First-principles data

1. zinc-blende SiC, Bi_C defect, N_defect = 1e20 cm^-3, charge state +1, free-carrier scattering omitted: r²SCAN + T-matrix and Boltzmann transport (remark: this method missed its lab check on dopants that give free carriers) lattice thermal conductivity at 300 K with defect scattering from the mass difference only 162 W m⁻¹ K⁻¹